Computed values

According to BEEF-vdW, Ba3Zn2Sn4 in C2/m has an electronic density of states near the Fermi level (within about 0.2 eV) of 0.291 states/eV per atom.
According to r2SCAN, Ru2PtAgAl6 in Amm2 has an electronic density of states near the Fermi level (within about 0.2 eV) of 0.133 states/eV per atom.
At the HISS level, InGa2BSb4 in R3m shows an electronic density of states near the Fermi level (within about 0.2 eV) of 0.028 states/eV per atom.
According to r2SCAN, Sc5Ga3 in P4/mmm has an electronic density of states near the Fermi level (within about 0.2 eV) of 0.769 states/eV per atom.
At the HISS level, C40 TiSi2 in P6222 (+1% biaxial strain in the (10-10) plane) shows an electronic density of states near the Fermi level (within about 0.2 eV) of 0.288 states/eV per atom, an energy difference ΔE with respect to the unstrained lattice of 3.729 meV per atom and a half-trace of the in-plane stress tensor (compression negative) of 4.313 GPa.
According to HSE06, Ga3AlNAs3 in P3m1 has an electronic density of states near the Fermi level (within about 0.2 eV) of 0.047 states/eV per atom.
According to PBEsol, TaNbC2 in Cm (on the lattice of TaNbN2) has an electronic density of states near the Fermi level (within about 0.2 eV) of 0.619 states/eV per atom.
According to PBEsol, trititanium aluminide in Pm-3n (remark: doubtful) has an electronic density of states near the Fermi level (within about 0.2 eV) of 1.321 states/eV per atom.
At the PBEsol level, V2TaGe6 in C222 (on the lattice of Hf2TaGe6) shows an electronic density of states near the Fermi level (within about 0.2 eV) of 0.592 states/eV per atom.
According to PBEsol, Zr2WGe2 in P4/mbm has an electronic density of states near the Fermi level (within about 0.2 eV) of 0.298 states/eV per atom.
According to LDA, TiNb2Ge2 in P4/mbm has an electronic density of states near the Fermi level (within about 0.2 eV) of 0.363 states/eV per atom.
At the rSCAN level, SrPd2O6 in P-31m shows an electronic density of states near the Fermi level (within about 0.2 eV) of 1.081 states/eV per atom.
According to HSEsol, Ru2CoNi2Al3 in R3m (+3% uniaxial strain along [1-100], other dimensions held) (remark: doubtful: the cells may be in different spin or electronic states, so their differences needn't come from the stated change) has an electronic density of states near the Fermi level (within about 0.2 eV) of 0.254 states/eV per atom, a degree of spin polarisation around E_F of -8.68 % and a largest local spin magnetic moment μ_spin of 2.373 Bohr magnetons.
According to SCAN, NiNbO3 in R-3c has an electronic density of states near the Fermi level (within about 0.2 eV) of 0.485 states/eV per atom, a degree of spin polarisation around E_F of -99.64 % and a largest local spin magnetic moment μ_spin of 1.352 Bohr magnetons.
At the MS-PBEl level, Au3Sb in Pm-3m shows an electronic density of states near the Fermi level (within about 0.2 eV) of 0.305 states/eV per atom and an average Fermi velocity of 10.15 10⁵ m/s.
According to OFR2, Pt3TeSe3S2 in Cm has an electronic density of states near the Fermi level (within about 0.2 eV) of 0.174 states/eV per atom.
At the SG4 level, AuVTe2 in R-3m (at 15 GPa) shows an electronic density of states near the Fermi level (within about 0.2 eV) of 0.425 states/eV per atom.
According to optB88-vdW, SrCu2GeSb2 in P-3m1 (+2% biaxial strain in the (0001) plane) has an electronic density of states near the Fermi level (within about 0.2 eV) of 0.138 states/eV per atom.
At the LDA+SOC level, Zr3Au2In in P4/mmm (+2% uniaxial strain along [001]) shows an electronic density of states near the Fermi level (within about 0.2 eV) of 0.887 states/eV per atom.
According to AM05, Fe6AlGe2 in P-62m has an electronic density of states near the Fermi level (within about 0.2 eV) of 0.818 states/eV per atom, a degree of spin polarisation around E_F of -42.20 % and a largest local spin magnetic moment μ_spin of 2.164 Bohr magnetons.
According to r2SCAN, NbAu6Ag in C2/m has an electronic density of states near the Fermi level (within about 0.2 eV) of 0.423 states/eV per atom.
At the PBEsol level, Hf2PdAs4 in P-4m2 (+2.25% shear strain between [110] and [001]) shows an electronic density of states near the Fermi level (within about 0.2 eV) of 0.333 states/eV per atom, an energy difference ΔE with respect to the unstrained lattice of 1.859 meV per atom and a shear stress σ_s of 1.461 GPa.
According to rev-vdW-DF2, ZrTaW in Imma has an electronic density of states near the Fermi level (within about 0.2 eV) of 1.133 states/eV per atom.
According to HSEsol, FeRuPt4Ni4 in P4mm (+1.5% biaxial strain in the (110) plane, other dimensions held) has an electronic density of states near the Fermi level (within about 0.2 eV) of 0.423 states/eV per atom, a degree of spin polarisation around E_F of -20.45 % and a largest local spin magnetic moment μ_spin of 3.431 Bohr magnetons.
According to PBEsol, VNi5 in C2/m (on the lattice of NbNi5) has an electronic density of states near the Fermi level (within about 0.2 eV) of 1.128 states/eV per atom.
At the SCAN level, germanium selenide in P6_3/mmc (+2.4% biaxial strain in the (10-10) plane) shows an electronic density of states near the Fermi level (within about 0.2 eV) of 0.174 states/eV per atom and an average Fermi velocity of 4.528 10⁵ m/s.
At the r²SCAN+D3(BJ) level, NaTlAs in C2/m shows an electronic density of states near the Fermi level (within about 0.2 eV) of 0.336 states/eV per atom.
At the PBEsol level, Cr2FeNi3 in P4/mmm shows an electronic density of states near the Fermi level (within about 0.2 eV) of 1.090 states/eV per atom, a degree of spin polarisation around E_F of -6.45 %, a largest local spin magnetic moment μ_spin of 2.349 Bohr magnetons, an E_MCA (positive: easy axis, negative: easy plane) of 0.026 meV per atom, a K_u of 0.385 MJ/m³ and an orbital magnetic moment of the most magnetic element of 0.054 Bohr magnetons.
According to WC, Cu2Si2PBi3 in C2 has an electronic density of states near the Fermi level (within about 0.2 eV) of 0.195 states/eV per atom.
At the AM05 level, Ni7Co in R-3m shows an electronic density of states near the Fermi level (within about 0.2 eV) of 1.603 states/eV per atom, a degree of spin polarisation around E_F of -69.52 % and a largest local spin magnetic moment μ_spin of 1.840 Bohr magnetons.
According to HSE06, TaCoIr in P63/mmc has an electronic density of states near the Fermi level (within about 0.2 eV) of 0.480 states/eV per atom, a modulus of rigidity (Hill average) of 150.8 GPa, a polycrystalline Young's modulus (Hill) of 389.7 GPa, a Poisson's ratio (Voigt–Reuss–Hill average) of 0.292, a v_L (polycrystal) of 5.410 km s⁻¹ and a v_t (polycrystal) of 2.932 km s⁻¹.
At the AM05 level, MnIr2Zn in Fm-3m (remark: not the ground state) shows an electronic density of states near the Fermi level (within about 0.2 eV) of 0.677 states/eV per atom, an average Fermi velocity of 2.824 10⁵ m/s, a degree of spin polarisation around E_F of 87.60 % and a largest local spin magnetic moment μ_spin of 2.898 Bohr magnetons.